Computed values

| formula | case | theory | remark | nuclear quadrupole coupling constant C_Q of ²H [MHz] | electric-field-gradient (EFG) asymmetry η |
|---|---|---|---|---|---|
| amorphous InGaZnO₄ generated with a cooling rate of 3 K/ps | H atom (neighbours In at 1.97 Å (which has 5 O), In at 2.03 Å (6 O); nearest O at 2.55 and 2.55 Å) at an O vacancy holding two H (charge 0; as two H on metals; the missing O was bonded to 3 In and 1 Zn; nearest metals Zn at 1.9 Å, In at 2.2 Å, In at 2.2 Å, In at 2.3 Å and Ga at 3.1 Å) | r²SCAN | such values missed their lab check, which had only other elements; a learned potential made the glass | 0.046 | 0.20 |